| formula | space group | system | method | electronic DOS in a window of about ±0.4 eV centered on the Fermi energy [states/eV per atom] |
|---|---|---|---|---|
| Mo₂Nb₅Ti₅ | C2/m | neutral V(Ti) (next to 3 Mo, 8 Nb and 3 Ti), supercell size: 36 atoms | HISS | 0.926 |